GGA-PBEsol predicts that La_Hf in the Ru(0001)/a-HfO₂/Ru(0001) stack (interface 1, 2.6 Å from the electrode's outermost plane, site bonded to 5 O and 3 Ru, 10.5×10¹³ /cm²) (remark: one site in one model; includes a wider rearrangement of the stack; only its sign was checked against measurements) has a shift in electron barrier height (positive if the EWF increases) of 0.34 eV.
PBEsol in Quantum ESPRESSO on r2SCAN+rVV10 geometries gives an m-HfO₂ (100) slab in vacuum (P21/c, 6 cation layers) (pristine surfaces, ε_biaxial = -3%) (remark: not checked against measurements) a γ_surf (mean of both faces, relative to the equally strained crystal) of 1.9 J/m².
BEEF-vdW on rescaled rev-vdW-DF2 geometries predicts that Ge in place of one Al atom 5.4 Å below the Al-terminated Al3Ti(110) surface (remark: the same calculation in rev-vdW-DF2 missed its lab check on pure metals) has a substitution energy of Ge for Al relative to bulk Ge and bulk Al of 0.03 eV.
PBEsol on HSE06 geometries predicts that a Nb_Si center in diamond cubic silicon (Fd-3m) (charge 0, spin 1/2, about D2d symmetry, nucleus: Si with 4 Si at 2.35 to 2.36 Å, 7.7 Å from the atom with the most spin, mean of 8 alike) (remark: the isotropic part lacks core polarization) has an A_iso(²⁹Si) of -2.23 MHz and an axial component b of the ²⁹Si hyperfine tensor (A∥ = a + 2b) of 0.09 MHz.
r²SCAN gives an O atom (bonded to 3 In; 1.91 Å from the defect) at an O vacancy holding two H (charge +2; as one H on metal and a hydroxyl; the missing O was bonded to 3 In; nearest metals In at 1.8 Å, In at 2.2 Å, In at 2.3 Å, In at 3.7 Å and In at 3.7 Å) in amorphous indium gallium oxide with an atomic In:Ga ratio of 3:1 (remark: such values missed their lab check; a learned potential made the glass) an oxygen-17 quadrupolar coupling C_Q of 4.90 MHz and an asymmetry parameter η of the electric field gradient tensor of 0.23.
r²SCAN predicts that O at the Σ7 (0001) twist grain boundary in hcp Ru (area per solute atom of 1.33 nm²) (remark: not checked against measurements) has an E_seg^FS (interstitial site in bulk Ru → most stable site on either fracture surface, negative = bound) of -4.28 eV.
ωB97M-V//ωB97X-D3(BJ) gives gaseous V(OH) (name: hydroxovanadium) (remark: not checked against measurements) a vertical ionisation energy (VIE) of 6.86 eV, an adiabatic ionization energy of 6.73 eV, a vertical first electron affinity of 0.72 eV, an adiabatic electron affinity of 0.76 eV and an anion VDE of 0.78 eV.
r2SCAN+rVV10 gives polar orthorhombic (Pca21) ZrO2 with Si on 6.25% of the cation sites and uncompensated vacancies on 3.12% of the O sites (stress-free, one quasi-random Zr30Si2O62 cell, uniform polarization reversal with oxygen crossing the cation planes, through Pbcm) an average anion displacement during polarization switching, measured against the cations of 0.784 Å and an effective anion charge averaged over the switching path of -2.08 e.
PBE0-D3(BJ)/SMD//B3LYP-D4 with no outer waters and a literature proton hydration energy gives the aqueous equilibrium C4H16N3³⁺ ⇌ C4H15N3²⁺ + H⁺ (ligand, in any protonation state: diethylenetriamine) (remark: the same calculation in ωB97M-V/SMD missed its lab check; the method's mean absolute error on like measurements is 3.8 log units) a −log₁₀ Ka (T = 25 °C) of 2.6.
r²SCAN predicts that vacancy-mediated Ni diffusion in MoSi₂ (molybdenum disilicide) (I4/mmm) (substitutional on the Si site, paired with V_Si) has a QTAIM (Bader) net atomic charge of Ni at the saddle point of -0.23 e, a transition-state nickel magnetic moment of 0.73 Bohr magnetons, a relaxation volume at the saddle point of 0.0 Å³, a nearest nickel-silicon distance at the transition state of 2.39 Å and a nearest nickel-molybdenum distance at the transition state of 2.62 Å.
HSE06 ΔSCF on r2SCAN geometries predicts that an O atom (neighbours Ga at 1.82 Å (which has 4 O), Ga at 1.96 Å (5 O), In at 2.09 Å (5 O)) in amorphous oxide with a metal composition of In:Ga:Zn = 4:2:3 (no defects, quench #5) (remark: not checked against measurements; a learned potential made the glass) has an O 1s XPS binding energy shift vs. the mean over O atoms in the defect-free film of 0.22 eV.
PBE0-D3(BJ)//ωB97X-D3(BJ) gives the gas-phase dissociative ionization e⁻ + BCl2(OSiH3) → BCl(OSiH3) + Cl⁺ + 2 e⁻ (remark: not checked against measurements) a thermodynamic threshold (T = 0 K) of 18.03 eV.
LAK + defect scattering theory gives Ru on Cu's site in CuAl2 (I4/mcm) (remark: not checked against measurements) a Δρ0,avg/c in the dilute limit of 8.05 μΩ cm per at.%.
RPBE on r2SCAN geometries predicts that Al migration by the vacancy mechanism in Hf (P63/mmc) (on Hf's site, paired with a vacancy of Hf) (remark: not checked against measurements) has a migration barrier within the (001) plane of 1.00 eV, an upper bound on the 3D migration barrier of 1.11 eV, an energy of the highest solute–vacancy exchange transition state above the lowest-energy solute–vacancy pair of 0.96 eV and a vacancy–solute binding energy, positive for attraction of 0.00 eV.
ωB97M-V//ωB97X-D3(BJ) gives gaseous RuCp(SiH3)(CO) (name: carbonyl(cyclopentadienyl)(silyl)ruthenium) (remark: not checked against measurements) a vertical ionisation energy (VIE) of 7.89 eV, an adiabatic ionization energy of 7.19 eV, a vertical first electron affinity of 0.43 eV, an adiabatic electron affinity (rearranged anion) of 1.29 eV and an E(neutral) − E(anion) at the rearranged anion geometry of 2.22 eV.
rev-vdW-DF2//r2SCAN+rVV10 gives the reaction Mo(CO)6 → Mo(CO)6* (between the inhibitors) at a full inhibitor layer of butylamine (bound by BuNH2 → C4H10N* + ½ H2; 5.9 per nm²), less one molecule per cell, on clean molybdenum (110) surface (surface cell area 1.54 nm²) (remark: not checked against measurements) an energy change of reaction from isolated reactants to adsorbed products of -2.80 eV.
HSE06 + Boltzmann transport with a constant mean free path predicts that hafnium osmium silicide (HfOsSi) (P-62m) (DFT-r2SCAN optimised crystal structure) (remark: the same calculation in r2SCAN missed its lab check; so anisotropic that a polycrystal's value can lie far from the mean) has an effective carrier density derived from the magnitude of the averaged Hall coefficient at 295 K of 0.772 ×10²² cm⁻³.
GGA-PBEsol gives the Al adatom on Al/Mo-terminated A15 Mo3Al(211) (unreconstructed, termination with the lowest surface energy) (remark: not checked against measurements; this ideal face wouldn't be stable in equilibrium) an effective formation energy with chemical potentials set by the stoichiometric bulk crystal at 300 °C of -0.39 eV.
rev-vdW-DF2 on r2SCAN+rVV10 geometries gives the system of one F atom and a single unsupported 1H-WS₂ sheet without defects (remark: barely checked against measurements) an E(host) + E(free atom) − E(host + atom) at the lowest-energy site of 1.68 eV and an energy relative to ½ F2 (at its deepest site) of -0.50 eV.
ωB97M-V//ωB97X-D3(BJ) gives the gas-phase dissociative ionization e⁻ + MoO2MeCl → Mo(O)MeCl + O⁺ + 2 e⁻ (remark: not checked against measurements) a thermodynamic threshold (T = 0 K) of 19.94 eV.
r2SCAN on r2SCAN+rVV10 geometries gives a surface O atom (bonded to H and 2 Al, and to Zr of the adsorbate; donating 2 H bonds to O; level with the adsorbate-free surface's top heavy atom; one of 3 alike) beside intact adsorbed ZrBr4 on hydroxylated α-Al₂O₃ (0001) facet with bridge-bonded OH at a surface concentration of 15.3/nm² (0.73 nm⁻² coverage) an atoms-in-molecules (AIM) charge on O in the ground state of -1.48 e, an atoms-in-molecules (AIM) charge on O with the core vacancy present and its charge counted of -0.94 e and an initial-state O 1s CLS range over like atoms (max − min) of 0.23 eV.
rev-vdW-DF2//r2SCAN+rVV10 predicts that the reaction SiH2Cl2(g) → SiHCl2* + H* (dissociative adsorption) at the two atoms of one dimer (bare Ge and bare Ge) on clean Si(001)-2×1 with its top two layers of Ge (2.36 nm² supercell) (remark: r2SCAN+rVV10 missed its lab check on barriers) has an Ea from the adsorbed state of 0.73 eV, a transition state energy with respect to the isolated reactants of 0.31 eV, an activation energy of the reverse reaction of 1.65 eV and an overall kinetic barrier (largest cumulative energy climb between any state and a later one) of 0.73 eV.
r2SCAN with half a core hole predicts that an O atom (neighbours Zn at 2.06 Å (which has 4 O), In at 2.11 Å (5 O), In at 2.15 Å (5 O), In at 2.24 Å (6 O); 2.32 Å from the defect) at an O vacancy (charge +2; the missing O was bonded to 2 In, 1 Ga and 1 Zn; nearest metals In at 2.3 Å, In at 2.3 Å, Zn at 2.5 Å, Ga at 2.9 Å and Ga at 3.2 Å) in am-InGaZnO₄ (1 eV broadening applied, energy calibrant: measured ZnO peak) (remark: such values missed their lab check; a learned potential made the glass) has an O K-edge absorption onset at a cross section of 0.25 Mb of 531.68 eV, an E_centroid (O K-edge XAS, 528–548 eV) of 538.25 eV, an O K-edge XAS peak position (1st of 3 peaks) of 534.5 eV, an O K-edge XAS peak position (peak 2 of 3) of 537.7 eV and an E_peak (O K-edge absorption, peak 3 of 3) of 539.3 eV.
ωB97X-D3(BJ) gives gaseous CoHCl⁻ (triplet, anion of: chlorohydridocobalt) a Hirshfeld atomic charge of Co of -0.27 e, a Hirshfeld atomic charge of H of -0.25 e, a Hirshfeld atomic charge of Cl of -0.49 e, a Hirshfeld spin population on the Co atom of 1.97, a Hirshfeld spin population on the H atom of 0.00 and a Hirshfeld spin population on the Cl atom of 0.03.